compound, symmetry, system, theory, calculated band gap [eV]
WZrO4, Imm2, on the lattice of WMoO4, PBEsol+U, 0.00
Cs2LiScCl6, P-3m1, -, HSEsol, 5.46
Pt4Pd3In, I4/mmm, in the Pt4Pd3Al lattice, HSE06, 0.00
Zr2AlN, R3m, in the Zr2GaN lattice, HSE06, 0.00
YScGa2N4, P4mm, -, LDA, 0.37
MgHfPtZn, F-43m, external pressure of 5 GPa, LAK, 0.00
SrPbLaTaO6, Cm, -, DD-PBE0, 4.71
Mo4Pt3Ir, Cmm2, -, HSE06, 0.00